near-interfacial V_Ge center in a HfO2-on-Ge(001) stack, 1.8 Å into the Ge from interface 1, the upper (001) face of Ge against HfO2, at a site bonded to 4 Ge by HSE (remark: one site in one model; one charge is only metastable; includes a wider rearrangement of the stack; not converged with the cell's size; this method missed its lab check) => transition level above valence band of Ge (-3/-4) 1.19 eV, transition level below conduction band of Ge (-3/-4) -0.52 eV, transition level above valence band of amorphous HfO2 (-3/-4) 3.05 eV, transition level below conduction band of amorphous HfO2 (-3/-4) 2.50 eV